Ni7PdPtFe3 (space group Pmmm, No. 47), +5.4% shear strain between [010] and [001] | DFT (r2SCAN) | DOS near E_F (about ±0.4 eV): 0.684 states/eV per atom | DOS spin polarization near E_F: -55.78 % | largest atomic spin magnetic moment: 3.284 μB | E(ε) − E(0): 14.55 meV/atom | shear stress τ: 7.265 GPa